CrTa₂V₂W in P4mm by PET-OMat-S (machine-learned potential) => bulk elastic modulus 202 GPa
Au₂CrFePd₈ in Fmmm by PET-OMat-S (machine-learned potential) (remark: not the ground state) => bulk elastic modulus 134 GPa